DFT results

1. SnSi₂Ge₃ (I4̄m2), under uniaxial strain of +2% in the [001] direction: HSE computed direct gap E_g,dir 0.857 eV
2. CaNi3ZnAl (P2/m), -1.5% uniaxial strain along [100]: r²SCAN mean atomic volume 14.6 Å³ per atom
3. La₂Au (P3̄m1): r²SCAN (ρλ)_c 15.11 10⁻¹⁶ Ω m²
4. TiNbC₂ (Pmm2): MS-PBEl mean atomic volume 11.3 Å³ per atom
5. NaGeP (P3m1): MS2 heat of formation -0.32 eV per atom
6. SrSbAsO₆ (P312), lattice fixed to that of BaSbAsO₆: HSE06+BSE exciton binding energy (lowest direct state) 0.720 eV, real part of the complex refractive index at 589 nm with excitonic effects 1.923
7. CoPt₃ (C2/m), +3.6% biaxial (001) strain at constant perpendicular cell length: PBEsol+DMFT long-time d-shell moment in the paramagnet (maximum over sites) 1.884 μB, highest instantaneous on-site magnetic moment of the d electrons 2.016 μB
8. AgScO₂ (R3̄m): AM05+U N(E) within ~0.2 eV of E_F 0.921 states/eV per atom, Fermi-surface average of v_F 1.825 10⁵ m/s
9. RhPt₃Zn₄ (P4/mmm), +4.5% shear deformation between [100] and [001]: HSE computed electronic band gap 0.00 eV
10. GaAlAs₂ (P3m1): r2SCAN+D3(BJ) computed direct gap E_g,dir 1.264 eV
11. SrPtZn₂ (R3m): GGA-PBEsol (remark: doubtful) c-axis Drude plasma frequency 3.473 eV, (ρλ)_c 21.67 10⁻¹⁶ Ω m²
12. Rb₂HOBr (P2₁/m), under uniaxial strain of -0.5% in the [001] direction: r²SCAN computed direct gap E_g,dir 4.075 eV